Calculated properties

Formula	Space group	Case	measured	Method	Result
AlN3Sc2	#139	-1.2% isotropic strain within the (110) plane	-	DFT (PBE)	length of lattice vector a 3.119 angstrom; unit-cell parameter c 12.91 angstrom; ρ_calc 4.203 g/cc; mean NN distance 2.082 angstrom; minimum first-shell coordination distance d_min of Al 2.059 angstrom; maximum first-shell bond length around aluminum 2.227 angstrom
Al9Ni3Sr2	#63	-	-	DFT (PBE)	length of lattice vector a 13.01 angstrom; unit-cell parameter b 7.615 angstrom; unit-cell parameter c 9.621 angstrom
CuN2RbTi	#115	+1.5% [001] uniaxial strain	-	DFT (PBEsol)	length of lattice vector a 3.561 angstrom; unit-cell parameter c 6.516 angstrom; ρ_calc 4.521 g/cc; mean NN distance 2.194 angstrom; minimum first-shell coordination distance d_min of Cu 2.012 angstrom; maximum first-shell bond length around copper 2.012 angstrom
zinc metasilicate	#72	+0.5% [010] uniaxial strain	unstrained ZnSiO3 (ilmenite, R-3): density = 5.253 g/cm³ (X-ray density, powder X-ray diffraction)	DFT (PBEsol)	length of lattice vector a 9.343 angstrom; unit-cell parameter b 10.97 angstrom; unit-cell parameter c 5.492 angstrom; ρ_calc 3.338 g/cc; mean NN distance 1.691 angstrom; minimum first-shell coordination distance d_min of O 1.629 angstrom
elpasolite CLLC	#225	under 1 GPa pressure	Cs2LiLaCl6 (elpasolite (cubic K2NaAlF6 type), Fm-3m) at ambient pressure: a = 10.724 Å (powder X-ray diffraction); Cs2LiLaCl6 (elpasolite, Fm-3m): density = 3.3 g/cm³ (single crystal, Ce-doped)	DFT (PBE)	length of lattice vector a 10.67 angstrom; ρ_calc 3.410 g/cc; mean NN distance 2.833 angstrom; minimum first-shell coordination distance d_min of La 2.763 angstrom; maximum first-shell bond length around lanthanum 2.763 angstrom; dilatation ΔV/V -4.727 %
β-tin silicon	-	+1.5% [110] uniaxial strain	unstrained Si (phase not stated): density = 2.33 g/cm³ (p+ diffused layer)	DFT (PBEsol)	length of lattice vector a 4.803 angstrom; unit-cell parameter c 2.625 angstrom; ρ_calc 3.082 g/cc; mean NN distance 2.489 angstrom; minimum first-shell coordination distance d_min of Si 2.489 angstrom; maximum first-shell bond length around silicon 2.625 angstrom
Al2SSe	#31	+0.5% [001] uniaxial strain	-	DFT (PBE)	length of lattice vector a 3.748 angstrom; unit-cell parameter b 5.785 angstrom; unit-cell parameter c 9.412 angstrom; ρ_calc 2.686 g/cc; mean NN distance 2.355 angstrom; minimum first-shell coordination distance d_min of Se 2.436 angstrom
AgCu3O2	#166	under 4 GPa pressure	-	DFT (PBEsol)	length of lattice vector a 5.499 angstrom; ρ_calc 6.918 g/cc; mean NN distance 1.872 angstrom; minimum first-shell coordination distance d_min of Ag 2.144 angstrom; maximum first-shell bond length around silver 2.144 angstrom; dilatation ΔV/V -3.995 %
Mo2N5W3	#38	+1.6% isotropic strain within the (100) plane	-	DFT (PBEsol)	length of lattice vector a 2.826 angstrom; unit-cell parameter b 2.888 angstrom; unit-cell parameter c 25.05 angstrom; ρ_calc 13.21 g/cc; mean NN distance 2.174 angstrom; minimum first-shell coordination distance d_min of N 2.157 angstrom
Cu6Ir3Pt	#187	under 4 GPa pressure	-	DFT (PBEsol)	length of lattice vector a 2.637 angstrom; unit-cell parameter c 21.10 angstrom; ρ_calc 15.07 g/cc; mean NN distance 2.550 angstrom; minimum first-shell coordination distance d_min of Cu 2.499 angstrom; maximum first-shell bond length around copper 2.637 angstrom
PbSe2Zn	#187	-	-	r²SCAN+rVV10	length of lattice vector a 4.022 angstrom; unit-cell parameter c 17.53 angstrom; ρ_calc 5.822 g/cc; mean NN distance 2.578 angstrom
FLiNiO	#129	-	-	PBE+U	length of lattice vector a 2.955 angstrom; unit-cell parameter c 16.52 angstrom